- tetragonal W₇Nb (space group P4/mmm, tetragonal): r²SCAN volumetric mass density 17.72 g/cm^3, mean nearest-neighbour distance 2.755 Å, cell parameter a 4.505 Å, length of lattice vector c 6.370 Å, mean Nb-site bond distance (CN = 8) 2.766 Å
- monoclinic LiKRbP (space group P2₁/m, monoclinic): HSE06 volumetric mass density 2.239 g/cm^3, mean nearest-neighbour distance 2.893 Å, cell parameter a 6.241 Å, lattice parameter b 5.955 Å, length of lattice vector c 6.687 Å, β angle of the conventional unit cell 104.1 °
- TiCuB (space group P-3m1): r²SCAN volumetric mass density 5.847 g/cm^3, mean nearest-neighbour distance 2.173 Å, cell parameter a 2.986 Å, length of lattice vector c 8.992 Å, mean Cu-site bond distance (CN = 12) 2.776 Å
- Lu2ZnNi2 (space group Immm): r²SCAN volumetric mass density 10.34 g/cm^3, mean nearest-neighbour distance 2.562 Å, cell parameter a 4.129 Å, lattice parameter b 5.264 Å, length of lattice vector c 7.875 Å, mean Ni-site bond distance (CN = 3) 2.476 Å
- trigonal Ga₆P₂NSb₃ (space group P3m1, trigonal): r²SCAN volumetric mass density 5.198 g/cm^3, mean nearest-neighbour distance 2.363 Å, cell parameter a 3.989 Å, length of lattice vector c 19.93 Å, mean N-site bond distance (CN = 4) 2.241 Å
- Li2CdTe2 (space group P21/m): r²SCAN volumetric mass density 4.606 g/cm^3, mean nearest-neighbour distance 2.844 Å, cell parameter a 4.522 Å, lattice parameter b 4.499 Å, length of lattice vector c 13.53 Å, β angle of the conventional unit cell 91.90 °
- Pb4CdSe2Te3 (space group I4mm): HSE06 volumetric mass density 7.840 g/cm^3, mean nearest-neighbour distance 3.032 Å, cell parameter a 4.467 Å, length of lattice vector c 31.45 Å, mean Cd-site bond distance (CN = 6) 3.096 Å
- tetragonal Ga₃AgFe₂ (space group P4/mmm, tetragonal), magnetic moments reversed on every other (100) plane: PBEsol volumetric mass density 9.038 g/cm^3, mean nearest-neighbour distance 2.514 Å